Task: estimate the r2SCAN+rVV10 result for an F atom (bonded to Al of the surface) of adsorbed atomic F on adsorbate-free Al(111) (coverage 0.91 per nm²).
Answer: distance from adsorbate F to the bonded surface Al atom 1.68 Å and height h above the top non-H atom of the adsorbate-free slab 2.1 Å

Q: What does r2SCAN+rVV10//rev-vdW-DF2 give for the reaction Ru(EtCp)(dmpd)* → Ru(cyclo[C(CH2CH3)CCHCHCH])(dmpd)* + H* on Ru(10-15) (dmpd: 2,4-dimethylpentadienyl) (remark: this method puts whole depositions too far uphill)?
A: The reaction energy at infinite separation of the adsorbed species is -1.73 eV.

Q: What does r2SCAN ΔSCF on r2SCAN+rVV10 geometries give for an N atom (bonded to 2 C and Ti; one of 2 alike) of intact adsorbed Ti(NMe2)4 on (2×2)-O_fcc/Ir(111) at θ_O = 0.25 (coverage 0.98 per nm²) (remark: its lab check passed, but had no case like this; partly dissociated, with a bond stretched by over 18%)?
A: The binding energy Eb of the nitrogen 1s level with respect to the Fermi energy after calibration to one experimental line is 397.46 eV.

Q: What does r²SCAN give for a Si dangling bond (backed by three Si, a centre of the Pb family) near the interface of (001) silicon with a Si4O5N2 overlayer (0.9 Å into the Si from interface 1, total charge 0, reaction: Si• + HF → Si-F + H) (remark: one path at one site in one model; a route with other bond changes is lower; the released atom ends up bonded, not free; only H's modes are counted; not checked against measurements)?
A: The zero-point energy contribution to the forward reaction barrier for hydrogen (¹H) is -0.155 eV, the zero-point energy correction to the forward activation energy, with deuterium is -0.109 eV, the change in reverse barrier height due to zero-point energy, H case is -0.087 eV, the ZPE(transition state) − ZPE(final state) for deuterium is -0.061 eV, the ΔE_ZPE (reaction, H) is -0.068 eV and the ZPE correction to ΔE_rxn with D in place of H is -0.048 eV.

Task: estimate the r2SCAN+rVV10 result for the reaction Mo(CO)6 → Mo(CO)5* + CO on amorphous Si3N4 with 4.3 F and 4.3 NH per nm² (1.16 nm² cell) (remark: its edge-sharing tetrahedra may be unusually reactive; one patch of a glass that a learned potential made; the slab has a lower form).
Answer: d(Mo–N) of the new bond in the product 2.48 Å

Q: What does r²SCAN give for an O atom (neighbours Ga at 1.92 Å (which has 4 O), Zn at 1.98 Å (4 O), In at 2.27 Å (4 O), In at 2.33 Å (6 O); 3.16 Å from the defect) at an O vacancy (charge +1; the missing O was bonded to 1 In, 1 Ga and 1 Zn; nearest metals In at 2.3 Å, Zn at 2.3 Å, Ga at 2.6 Å, Zn at 3.2 Å and Zn at 3.4 Å) in amorphous InGaZnO4 with a low mass density of 5.53 g cm⁻³ (remark: a learned potential made the glass; it may ionize in a larger cell)?
A: The s-projected atomic spin population (PAW sphere) is 0.008 electrons and the p-projected spin density integrated over the atomic PAW sphere is 0.037 electrons.

Task: estimate the ωB97M-V//ωB97X-D3(BJ) result for the gas-phase dissociation Ru(dmae)2⁺ → Ru(dmae)⁺ + dmae (dmae: 2-dimethylaminoethoxo) (remark: not checked against measurements; a ground state's spin is unsure).
Answer: energy of dissociation at 0 K 4.93 eV

Task: estimate the HSE result for a vacancy of O in rutile TiO2 in P42/mnm (charge +1, spin 1/2, about Cs symmetry, nucleus: Ti with 5 O at 1.75 to 1.98 Å, 2.84 Å from the atom with the most spin) (remark: hardly checked against measurements for such a metal; the defect's images may have set the spin's place; much of the isotropic part may be the PAW potential's error; its structure isn't quite that of the measured centre; the orbital term is left out, and may be large).
Answer: smallest-magnitude principal value of the ⁴⁷Ti hyperfine tensor -1.34 MHz, principal value of A(⁴⁷Ti) with the second-largest magnitude -1.78 MHz, ⁴⁷Ti hyperfine matrix eigenvalue with the largest absolute value -3.94 MHz and core correction A1c to the isotropic ⁴⁷Ti HFCC 3.57 MHz

Q: What does HSE06 on r2SCAN geometries give for an O atom (neighbours Ga at 1.86 Å (which has 4 O), In at 2.14 Å (5 O), In at 2.24 Å (7 O), In at 2.26 Å (4 O); 2.97 Å from the defect) at an O vacancy (charge +1; the missing O was bonded to 2 In and 1 Ga; nearest metals In at 1.8 Å, In at 2.1 Å, Ga at 2.6 Å, Ga at 3.2 Å and Ga at 3.4 Å) in amorphous In-Ga-O with In:Ga = 2:1 (remark: not checked against measurements; a learned potential made the glass; this form is never the stable one in HSE06)?
A: The A_iso(¹⁷O) is -44.9 MHz, the ¹⁷O hyperfine tensor eigenvalue closest to zero is -37.4 MHz, the intermediate-magnitude principal value of the ¹⁷O hyperfine tensor is -37.6 MHz and the ¹⁷O hyperfine principal value (largest in magnitude) is -59.6 MHz.

Q: What does transition-state theory on ωB97M-V//r2SCAN+rVV10 give for diethyl disulfide adsorbed on a-Al2O3 with an OH site density of 7.2 sites/nm² (1.11 nm² cell) (remark: not checked against measurements; one patch of a glass that a learned potential made; the slab has a lower form)?
A: The Arrhenius activation energy Ea,des for desorption of the intact molecule, T = 250 °C is 1.03 eV, the log10 of the molecular desorption rate constant in s⁻¹ at 150 °C is 5.0, the log10 of the molecular desorption rate constant in s⁻¹ at 250 °C is 7.4, the log10 of the molecular desorption rate constant in s⁻¹ at 350 °C is 9.0 and the log10 of the molecular desorption rate constant in s⁻¹ at 450 °C is 10.1.

Task: estimate the r2SCAN-D4//ωB97X-D3(BJ) result for the reaction SiBrI3(g) + e⁻ → SiI3⁺(g) + Br(g) + 2e⁻ (remark: not checked against measurements).
Answer: thermochemical threshold Eth(0 K) 10.76 eV

Task: estimate the RPBE on rescaled r2SCAN geometries result for a freestanding 0.84-nm-thick (110)-oriented thin film of RhAl in #221 (4 atomic layers).
Answer: N(EF) 0.459 states/(eV atom)

Q: What does r2SCAN+rVV10 give for Ruddlesden-Popper Sr3Ti2O7 ((001) film at +1% biaxial strain, space group I4/mmm) (remark: not checked against measurements)?
A: The mean strontium–ligand distance is 2.697 Å, the min. Sr bond length is 2.465 Å, the ECN of Sr is 9.7, the Δr_max(Sr) from the ideal site is 0.01 Å, the mean titanium–ligand distance is 1.961 Å and the min. Ti bond length is 1.939 Å.

Task: estimate the HSE06 on r2SCAN geometries result for an O atom (bonded to 1 In, 1 Ga and 1 Zn; 2.83 Å from the defect) at interstitial H (charge -1; as H on metal; nearest metals Ga at 1.7 Å, Zn at 1.8 Å, Zn at 2.7 Å, Ga at 3.0 Å and Ga at 3.1 Å) in amorphous In-Ga-Zn oxide (In:Ga:Zn = 2:2:1) (remark: such values missed their lab check; a learned potential made the glass; usually not the lowest form at this charge).
Answer: C_Q(¹⁷O) 4.88 MHz

Task: estimate the r2SCAN+rVV10 result for wurtzite AlN:Ge with 12.5% cation-site substitution and 4.17% of cation sites vacant for charge compensation (stress-free, one quasi-random Al40Ge6N48 cell, uniform polarization reversal through the layered hexagonal structure).
Answer: volume per cation at the transition state 19.58 Å³, ratio of lattice constants c/a at the transition state 1.274 and calculated bandgap (at the transition state) 3.00 eV

Task: estimate the rev-vdW-DF2 result for CH3CH on W(110) (remark: this method missed its lab check).
Answer: ΔEf [CH4(g)/H2(g) reference] 0.64 eV